Formula, Symmetry, System, Functional, Remark, ¹³C Fermi contact term a [MHz], Axial component b of the carbon-13 hyperfine tensor (A∥ = a + 2b) [MHz]
C, Fd-3m, "Ru on C's site, charge -1, spin 1/2, about C3v symmetry, nucleus: C with 3 C at 1.49 to 1.50 Å and 1 Ru at 1.81 Å, 1.81 Å from the atom with the most spin", r²SCAN on HSE06 geometries, in a test radical the isotropic part was over 25% off the all-electron value, 79.8, 28.3